{"compound": "4H-SiC", "space_group": "P63mc", "system": "Sc on Si's site next to interstitial F, 4H polytype, charge 0, C1 symmetry, atom: the defect's F, with 1 C and 1 Sc as neighbours", "method": "r²SCAN", "on-site force constant (stiffest axis, with all other atoms held) [eV/Å²]": 50.1, "on-site force constant (middle axis, with all other atoms held) [eV/Å²]": 1.93, "on-site force constant (softest axis, with all other atoms held) [eV/Å²]": 1.21}